Computed values

When the strontium nickel oxide Sr$_{3}$NiO$_{4}$ in I4/mmm is calculated with r2SCAN+rVV10, the net magnetic moment μ is 0.00 μB per atom. We ran r2SCAN on CaAlON in P3m1 and found that its net magnetic moment μ is 0.00 μB per atom. We ran r2SCAN on YZr3Rh3PtSb4 in R3m and found that its net magnetic moment μ is 0.00 μB per atom. When intermetallic Mn$_{4}$CoPd$_{3}$ in Im$\bar{3}$m is calculated with r2SCAN, the net magnetic moment μ is 2.32 μB per atom. We ran HSE06 on the potassium chromium fluoride KCrF$_{3}$ in Pnma and found that its net magnetic moment μ is 0.00 μB per atom. We ran rev-vdW-DF2 on GeSiBr in P$\bar{3}$m1 and found that its net magnetic moment μ is 0.00 μB per atom. When the silver scandium sulfide AgScS$_{2}$ in Fd$\bar{3}$m is calculated with r2SCAN+rVV10, the net magnetic moment μ is 0.00 μB per atom. We ran r2SCAN+U on the manganese iridium oxide Mn$_{2}$IrO$_{6}$ in P4$_{2}$/mnm and found that its net magnetic moment μ is 0.56 μB per atom.